Relaxed structures from a DFT study of CH3 adsorbed on Al/Rh-terminated RhAl(110) precovered with 15.8 Al per nm²

They can include metastable forms and reference structures, such as a clean host or a free molecule. Learned potentials proposed many of the starting structures, and made any amorphous part.

A slab (Al48CH3Rh32), relaxed in rev-vdW-DF2 with the first 32 atoms held:
84
Lattice="10.3569 0 0 -3.4523 9.7646 0 0 0 25" pbc="T T F"
Rh 0.863 1.221 6
Al 3.452 1.221 6
Rh 6.042 1.221 6
Al 8.631 1.221 6
Al 0 3.662 6
Rh 2.589 3.662 6
Al 5.178 3.662 6
Rh 7.768 3.662 6
Rh -0.863 6.103 6
Al 1.726 6.103 6
Rh 4.315 6.103 6
Al 6.905 6.103 6
Al -1.726 8.544 6
Rh 0.863 8.544 6
Al 3.452 8.544 6
Rh 6.042 8.544 6
Al 0 0 8.114
Rh 2.589 0 8.114
Al 5.178 0 8.114
Rh 7.768 0 8.114
Rh -0.863 2.441 8.114
Al 1.726 2.441 8.114
Rh 4.315 2.441 8.114
Al 6.905 2.441 8.114
Al -1.726 4.882 8.114
Rh 0.863 4.882 8.114
Al 3.452 4.882 8.114
Rh 6.042 4.882 8.114
Rh -2.589 7.324 8.114
Al 0 7.324 8.114
Rh 2.589 7.324 8.114
Al 5.179 7.324 8.114
Rh 0.846 1.228 10.222
Al 3.447 1.214 10.207
Rh 6.071 1.21 10.201
Al -0.015 3.651 10.241
Rh 2.589 3.662 10.178
Al 5.193 3.672 10.242
Rh 7.768 3.662 10.241
Rh -0.893 6.114 10.201
Al 1.731 6.109 10.206
Rh 4.332 6.096 10.222
Rh 0.863 8.544 10.19
Rh 6.042 8.544 10.238
Al 8.635 1.22 10.293
Al 6.9 6.103 10.293
Al -1.74 8.541 10.255
Al 3.466 8.547 10.254
Al -0.01 0.032 12.332
Rh 2.609 0.008 12.341
Rh 4.317 2.41 12.271
Al 6.924 2.408 12.329
Al 1.744 2.497 12.329
Al 3.434 4.827 12.331
Rh 0.861 4.913 12.271
Al 8.611 4.915 12.33
Al -0.004 7.332 12.299
Rh 2.569 7.314 12.339
Al 5.187 7.291 12.331
Al 1.73 9.755 12.299
Rh -0.835 2.479 12.5
Rh 6.013 4.845 12.501
Rh -2.577 7.352 12.482
Rh 4.303 9.736 12.481
Al 3.333 1.368 14.43
Al 1.839 5.96 14.427
Al 5.309 3.075 14.539
Al -0.134 4.251 14.543
Al 3.647 7.948 14.598
Al -1.926 9.141 14.601
Al 6.31 0.636 14.827
Al 0.585 1.826 14.85
Al -1.137 6.688 14.825
Al 0.858 8.546 14.76
Al 8.25 2.468 14.919
Al 7.279 4.854 14.924
Al 4.584 5.496 14.864
Al 6.519 7.326 14.887
Al 5.558 9.759 14.89
Al 2.577 3.66 15.794
C 2.568 3.653 17.776
H 2.09 2.739 18.162
H 3.593 3.692 18.174
H 2.012 4.519 18.167

A slab (Al48CH3Rh32), relaxed in rev-vdW-DF2 with the first 32 atoms held:
84
Lattice="10.3569 0 0 -3.4523 9.7646 0 0 0 25" pbc="T T F"
Rh 0.863 1.221 6
Al 3.452 1.221 6
Rh 6.042 1.221 6
Al 8.631 1.221 6
Al 0 3.662 6
Rh 2.589 3.662 6
Al 5.178 3.662 6
Rh 7.768 3.662 6
Rh -0.863 6.103 6
Al 1.726 6.103 6
Rh 4.315 6.103 6
Al 6.905 6.103 6
Al -1.726 8.544 6
Rh 0.863 8.544 6
Al 3.452 8.544 6
Rh 6.042 8.544 6
Al 0 0 8.114
Rh 2.589 0 8.114
Al 5.178 0 8.114
Rh 7.768 0 8.114
Rh -0.863 2.441 8.114
Al 1.726 2.441 8.114
Rh 4.315 2.441 8.114
Al 6.905 2.441 8.114
Al -1.726 4.882 8.114
Rh 0.863 4.882 8.114
Al 3.452 4.882 8.114
Rh 6.042 4.882 8.114
Rh -2.589 7.324 8.114
Al 0 7.324 8.114
Rh 2.589 7.324 8.114
Al 5.179 7.324 8.114
Rh 0.863 1.22 10.19
Rh 6.041 1.221 10.238
Al -0.005 3.656 10.206
Rh 2.619 3.651 10.201
Rh 7.751 3.669 10.222
Rh -0.863 6.103 10.178
Al 1.741 6.113 10.241
Rh 4.315 6.103 10.241
Al 6.889 6.093 10.242
Rh 0.88 8.537 10.222
Al -1.721 8.55 10.206
Rh 6.012 8.555 10.201
Al 3.466 1.224 10.255
Al 8.617 1.218 10.254
Al 5.183 3.662 10.293
Al 3.448 8.544 10.293
Al -0.004 0.01 12.299
Rh -0.843 2.45 12.339
Al 1.73 2.432 12.299
Al 6.895 2.474 12.331
Al 3.471 4.85 12.33
Al -1.708 4.938 12.33
Rh 0.865 4.852 12.271
Al -0.018 7.268 12.329
Rh -2.591 7.355 12.271
Al 5.159 7.357 12.329
Al 1.736 9.733 12.332
Rh -0.883 9.756 12.341
Rh 7.78 0.029 12.481
Rh 4.303 2.414 12.481
Rh 6.07 4.92 12.501
Rh 2.561 7.286 12.499
Al -0.116 3.807 14.427
Al -1.61 8.399 14.43
Al 1.857 5.516 14.543
Al 6.77 6.692 14.539
Al 3.65 0.625 14.6
Al 8.435 1.819 14.6
Al 0.865 1.221 14.761
Al 2.861 3.078 14.825
Al 5.771 9.13 14.828
Al 6.523 0.006 14.89
Al 5.561 2.439 14.887
Al 7.495 4.27 14.86
Al 4.8 4.911 14.923
Al 3.83 7.298 14.919
Al 1.137 7.94 14.853
Al -0.863 6.103 15.791
C -0.877 6.098 17.773
H -0.8 5.071 18.163
H -1.807 6.543 18.157
H -0.03 6.676 18.174

A slab (Al48CH3Rh32), relaxed in rev-vdW-DF2 with the first 32 atoms held:
84
Lattice="10.3569 0 0 -3.4523 9.7646 0 0 0 25" pbc="T T F"
Rh 0.863 1.221 6
Al 3.452 1.221 6
Rh 6.042 1.221 6
Al 8.631 1.221 6
Al 0 3.662 6
Rh 2.589 3.662 6
Al 5.178 3.662 6
Rh 7.768 3.662 6
Rh -0.863 6.103 6
Al 1.726 6.103 6
Rh 4.315 6.103 6
Al 6.905 6.103 6
Al -1.726 8.544 6
Rh 0.863 8.544 6
Al 3.452 8.544 6
Rh 6.042 8.544 6
Al 0 0 8.114
Rh 2.589 0 8.114
Al 5.178 0 8.114
Rh 7.768 0 8.114
Rh -0.863 2.441 8.114
Al 1.726 2.441 8.114
Rh 4.315 2.441 8.114
Al 6.905 2.441 8.114
Al -1.726 4.882 8.114
Rh 0.863 4.882 8.114
Al 3.452 4.882 8.114
Rh 6.042 4.882 8.114
Rh -2.589 7.324 8.114
Al 0 7.324 8.114
Rh 2.589 7.324 8.114
Al 5.179 7.324 8.114
Rh 0.893 1.209 10.201
Rh 6.025 1.228 10.222
Al 8.626 1.214 10.207
Al 0.015 3.672 10.242
Rh 2.589 3.662 10.241
Al 5.164 3.652 10.241
Rh 7.768 3.662 10.178
Rh -0.846 6.096 10.222
Rh 4.285 6.114 10.201
Al 6.909 6.109 10.206
Rh 0.863 8.544 10.238
Rh 6.041 8.544 10.19
Al 3.457 1.22 10.293
Al 1.721 6.103 10.293
Al -1.712 8.547 10.254
Al 3.439 8.541 10.255
Al 5.169 0.032 12.332
Rh 7.788 0.008 12.342
Al 1.745 2.408 12.329
Rh 9.496 2.41 12.271
Al 6.923 2.497 12.329
Al 8.613 4.827 12.331
Al 3.433 4.915 12.33
Rh 6.039 4.913 12.271
Al 0.009 7.291 12.331
Al 5.174 7.333 12.299
Rh 7.748 7.315 12.339
Al -3.448 9.755 12.299
Rh 4.344 2.479 12.5
Rh 0.834 4.845 12.501
Rh 2.601 7.351 12.481
Rh -0.875 9.736 12.481
Al 8.512 1.368 14.43
Al 7.018 5.96 14.427
Al 0.132 3.074 14.539
Al 5.046 4.25 14.544
Al -1.532 7.947 14.598
Al 3.253 9.14 14.601
Al 1.132 0.636 14.827
Al 5.764 1.825 14.85
Al 4.041 6.687 14.825
Al 6.037 8.546 14.761
Al 3.072 2.467 14.918
Al 2.101 4.854 14.925
Al -0.594 5.495 14.865
Al 1.341 7.325 14.886
Al 0.38 9.759 14.891
Al 7.755 3.66 15.795
C 7.761 3.655 17.776
H 7.142 2.833 18.169
H 8.783 3.526 18.164
H 7.36 4.602 18.172
